First-principles data

[HSE] Si dangling bond (backed by three O) with added NH2 near the interface of SiO2 on Si(001), 3.1 Å into the a-SiO2 from interface 1 (remark: one site in one model): net spin magnetic moment in charge state 0 = 0.00 μB